Calculated properties

Ni2Sc3B2N3 in I4/mmm was studied in DFT (r2SCAN), where its elastic constant C11 equals 331 GPa, its elastic constant C12 equals 160 GPa, its elastic constant C13 equals 120 GPa, its elastic constant C33 equals 487 GPa, its elastic constant C44 equals 116 GPa and its elastic constant C66 equals 161 GPa.
Within r2SCAN+U, Mo2Si4O7(PO4)4 in P-1 is found to have an elastic constant C11 of 121 GPa, an elastic constant C12 of 17.4 GPa, an elastic constant C13 of 28.3 GPa, an elastic constant C22 of 57.1 GPa, an elastic constant C23 of -7.0 GPa and an elastic constant C33 of 80.4 GPa.
BiSb7 in Pm was studied in r2SCAN+rVV10, where its elastic constant C46 equals 6.0 GPa.
CuMnInTe3 in Cm was studied in r2SCAN+rVV10, where its elastic constant C44 equals 21.3 GPa, its elastic constant C55 equals 18.5 GPa, its elastic constant C66 equals 12.5 GPa, its elastic constant C15 equals -1.9 GPa, its elastic constant C25 equals -5.0 GPa and its elastic constant C35 equals 7.4 GPa.
Within DFT (r2SCAN), NbRhCu4 in F-43m is found to have an elastic constant C11 of 340 GPa, an elastic constant C12 of 139 GPa and an elastic constant C44 of 76.5 GPa.
Ti2GaAl2 in P4/m was studied in DFT (r2SCAN), where its elastic constant C11 equals 222 GPa, its elastic constant C12 equals 67.7 GPa, its elastic constant C13 equals 77.0 GPa, its elastic constant C33 equals 186 GPa, its elastic constant C44 equals 115 GPa and its elastic constant C66 equals 73.7 GPa.
TiVSn in I4/mmm was studied in DFT (r2SCAN), where its elastic constant C11 equals 120 GPa, its elastic constant C12 equals 108 GPa, its elastic constant C13 equals 71.9 GPa, its elastic constant C33 equals 217 GPa, its elastic constant C44 equals 38.7 GPa and its elastic constant C66 equals 122 GPa.
Within DFT (r2SCAN), Sc2NiGa8 in P4/mmm is found to have an elastic constant C11 of 177 GPa, an elastic constant C12 of 39.5 GPa, an elastic constant C13 of 58.8 GPa, an elastic constant C33 of 170 GPa, an elastic constant C44 of 39.9 GPa and an elastic constant C66 of 39.4 GPa.
YIrAl11 in C2/m was studied in DFT (r2SCAN), where its elastic constant C44 equals 44.4 GPa, its elastic constant C55 equals 48.5 GPa, its elastic constant C66 equals 45.0 GPa, its elastic constant C15 equals -0.4 GPa, its elastic constant C25 equals -13.0 GPa and its elastic constant C35 equals 2.2 GPa.
Within DFT (r2SCAN), LaMnFeP2 in I-4m2 is found to have an elastic constant C11 of 172 GPa, an elastic constant C12 of 45.2 GPa, an elastic constant C13 of 59.2 GPa, an elastic constant C33 of 88.7 GPa, an elastic constant C44 of 50.2 GPa and an elastic constant C66 of 63.9 GPa.
SrIrGe in P4/nmm was studied in r2SCAN+rVV10, where its elastic constant C11 equals 157 GPa, its elastic constant C12 equals 46.7 GPa, its elastic constant C13 equals 21.3 GPa, its elastic constant C33 equals 18.7 GPa, its elastic constant C44 equals 28.9 GPa and its elastic constant C66 equals 78.1 GPa.
Within DFT (r2SCAN), La3Ru2Zn4 in C2/m is found to have an elastic constant C46 of 7.4 GPa.
Within r2SCAN+rVV10, Ba2LaTe3 in P-3m1 is found to have an elastic constant C11 of 68.1 GPa, an elastic constant C12 of 20.5 GPa, an elastic constant C13 of 31.9 GPa, an elastic constant C33 of 60.8 GPa, an elastic constant C44 of 35.4 GPa and an elastic constant C14 of 16.4 GPa.
Within DFT (r2SCAN), Mg4PdGa3 in Pmm2 is found to have an elastic constant C44 of 55.7 GPa, an elastic constant C55 of 16.7 GPa and an elastic constant C66 of 35.2 GPa.
ZrPd2Zn2 in C2/m was studied in DFT (r2SCAN), where its elastic constant C46 equals -24.7 GPa.
Within DFT (r2SCAN), Hf2AlGe3 in Amm2 is found to have an elastic constant C44 of 87.6 GPa, an elastic constant C55 of 78.2 GPa and an elastic constant C66 of 125 GPa.
TaCoRuPt in Pmmm was studied in DFT (r2SCAN), where its elastic constant C44 equals 175 GPa, its elastic constant C55 equals 197 GPa and its elastic constant C66 equals 168 GPa.
V5Ru6Si in P2/m was studied in DFT (r2SCAN), where its elastic constant C46 equals 11.2 GPa.
C6H12Li2O12S2 in P-1 was studied in r2SCAN+rVV10, where its elastic constant C24 equals 3.6 GPa, its elastic constant C25 equals -2.5 GPa, its elastic constant C26 equals 1.3 GPa, its elastic constant C34 equals 10.0 GPa, its elastic constant C35 equals -14.9 GPa and its elastic constant C36 equals 0.0 GPa.
Within DFT (r2SCAN), Ca2Pd2Cu4P5 in I4/mmm is found to have an elastic constant C11 of 194 GPa, an elastic constant C12 of 57.4 GPa, an elastic constant C13 of 83.6 GPa, an elastic constant C33 of 193 GPa, an elastic constant C44 of 64.1 GPa and an elastic constant C66 of 39.4 GPa.
Within DFT (r2SCAN), V3ZnN in Cmcm is found to have an elastic constant C44 of 57.9 GPa, an elastic constant C55 of 99.5 GPa and an elastic constant C66 of 139 GPa.
YPd4 in I4/m was studied in DFT (r2SCAN), where its elastic constant C11 equals 198 GPa, its elastic constant C12 equals 105 GPa, its elastic constant C13 equals 119 GPa, its elastic constant C33 equals 174 GPa, its elastic constant C44 equals 53.8 GPa and its elastic constant C66 equals 39.0 GPa.
Within DFT (r2SCAN), Y8IrZn2 in C2/m is found to have an elastic constant C44 of 36.5 GPa, an elastic constant C55 of 6.9 GPa, an elastic constant C66 of 40.5 GPa, an elastic constant C15 of -1.0 GPa, an elastic constant C25 of 1.1 GPa and an elastic constant C35 of -6.3 GPa.
Within DFT (r2SCAN), Ag2BeGeO4 in I-4 is found to have an elastic constant C16 of 1.3 GPa.